Simulation summary

| compound | theory | remark | result |
|---|---|---|---|
| W3Ir on top of HfSiO4 | r²SCAN | a learned potential made the glass | work function Φ of the detached electrode 4.272 eV; work per unit area to separate the interface without relaxation 1.974 J m-2 |
| crystalline Ti3ZrN4 on top of Al2O3, interfacial oxygen 4.5 nm⁻² | r²SCAN | a learned potential made the glass | work function Φ of the detached electrode 5.282 eV |
| Zr3Ca on amorphous HfO2 | r²SCAN | a learned potential made the glass | work function Φ of the detached electrode 2.890 eV; work per unit area to separate the interface without relaxation 3.345 J m-2 |
| Sn3Al on top of HfO2 | r²SCAN | a learned potential made the glass | work function Φ of the detached electrode 4.217 eV; work per unit area to separate the interface without relaxation 1.313 J m-2 |